Calculated properties

Calculations on an O atom (bonded to 2 In and 1 Ga; to 2 In, 1 Ga and 1 Zn without the defect; 3.30 Å from the defect) at an O vacancy holding one H (charge -1; as H on metal; the missing O was bonded to 2 In and 1 Ga; nearest metals In at 1.6 Å, In at 2.0 Å, In at 2.9 Å, In at 3.5 Å and Ga at 3.5 Å) in underdense amorphous InGaZnO4 of density 5.24 g/cm³ with DFT-r2SCAN (remark: not checked against measurements; a learned potential made the glass; metals trap two of the electrons, and in HSE06 such forms are almost never as stable as charge +1; without the cell's charged background, about 0.2 eV higher per unit of positive charge; with the core hole its sign may differ) yield an initial-state O 1s binding-energy shift (relative to its element's mean in the defect-free film) of -0.14 eV and an initial-state O 1s binding-energy shift (relative to the same atom without the defect) of 0.12 eV. Calculations on an O atom (bonded to 1 In and 2 Ga; 3.95 Å from the defect) at interstitial H (charge +1; as a hydroxyl; nearest metals Ga at 2.4 Å, Zn at 2.4 Å, Ga at 2.6 Å, In at 2.9 Å and Ga at 3.1 Å) in amorphous In-Ga-Zn oxide (In:Ga:Zn = 1:3:6) with DFT-r2SCAN (remark: not checked against measurements; a learned potential made the glass; without the cell's charged background, about 0.2 eV higher per unit of positive charge; with the core hole its sign may differ) yield an initial-state O 1s binding-energy shift (relative to its element's mean in the defect-free film) of -0.01 eV and an initial-state O 1s binding-energy shift (relative to the same atom without the defect) of 0.00 eV. Calculations on an O atom (neighbours Ga at 1.90 Å (which has 3 O), In at 2.21 Å (5 O), In at 2.35 Å (6 O), In at 2.41 Å (6 O); 2.64 Å from the defect) at interstitial H (charge -1; as H on metal; nearest metals Ga at 1.6 Å, Ga at 2.1 Å, Zn at 2.9 Å, Ga at 3.2 Å and Ga at 3.2 Å) in a-InGaZnO (In:Ga:Zn = 2:1:2) with DFT-r2SCAN (remark: not checked against measurements; a learned potential made the glass; usually not the lowest form at this charge; without the cell's charged background, about 0.2 eV higher per unit of positive charge; with the core hole its sign may differ) yield an initial-state O 1s binding-energy shift (relative to its element's mean in the defect-free film) of 0.06 eV and an initial-state O 1s binding-energy shift (relative to the same atom without the defect) of -0.25 eV. Calculations on an O atom (bonded to 1 In and 2 Ga; 3.78 Å from the defect) at an O vacancy holding one H (charge +1; as H on metal; the missing O was bonded to 1 In and 3 Ga; nearest metals Ga at 2.1 Å, Ga at 2.1 Å, In at 2.2 Å, Ga at 2.4 Å and Ga at 3.2 Å) in amorphous In-Ga oxide (In:Ga = 1:2) with DFT-r2SCAN (remark: not checked against measurements; a learned potential made the glass; without the cell's charged background, about 0.2 eV higher per unit of positive charge; with the core hole its sign may differ) yield an initial-state O 1s binding-energy shift (relative to its element's mean in the defect-free film) of -0.12 eV and an initial-state O 1s binding-energy shift (relative to the same atom without the defect) of -0.03 eV.